Crystal & Space group & Case & Functional & Computed band gap [eV] & expt. \\
\hline
CrB-type tantalum monoboride & - & - & HSE06 & 0.0 & band gap = 0 eV (a metal, no gap) \\
C6Al2Cl10N2S4 & P-1 & at 1.5 GPa & DD-r2SCANH & 2.4 & - \\
C6HI2N3O6 & C2 & at 1.5 GPa & DD-RSH-CAM & 3.9 & - \\
cesium selenite & P321 & - & HSE06 & 5.5 & - \\